Calculated properties

Formula & System & Method & Remark & Adsorption energy of the reactant in the initial state, negative when bound [eV] & Reaction energy ΔE$_{r}$ from the isolated reactants to the product [eV] & Reaction energy from the separated reactants to the product, at the best site found [eV] \\
\hline
bare MgO(100) & ligand transfer O* + SF4 → O-SF3* + F*, which hands F to a top Mg atom (originally bonded to 5 O), 1.41 nm² cell & HSE06-D3(BJ)//r2SCAN+rVV10 & not checked against measurements & -1.34 & -0.94 & -1.10 \\